First-principles data

## LiY4Cr3Sn4 (P63mc)
PBE results
total magnetic moment per atom: 1.04 μ_B/atom

## ZrTe2 (P-3m1), +3% biaxial strain in the (0001) plane
PBE+D3(BJ) results
near-Fermi-level density of states (DOS, window half-width ≈ 0.2 eV): 0.296 states/eV per atom
average electron speed at the Fermi level: 4.478 10⁵ m/s
ΔE vs. the undeformed cell: 12.85 meV per atom
mean in-plane stress σ_∥ (positive = tensile): 2.300 GPa